First-principles data

[r2SCAN shifted to the HSE06 gap] C-type Y2O3: direct absorption onset at α = 10 μm⁻¹ = 6.44 eV, direct absorption coefficient at 589 nm = 0.00 per μm, ideal PCE at 0.5 μm absorber thickness (direct transitions only) = 0.0 %
[r2SCAN+U+rVV10 shifted to the HSE06 gap] Na4FeCl6F (space group F-43m): direct absorption onset at α = 10 μm⁻¹ = 3.72 eV, direct absorption coefficient at 589 nm = 0.00 per μm, ideal PCE at 0.5 μm absorber thickness (direct transitions only) = 2.3 %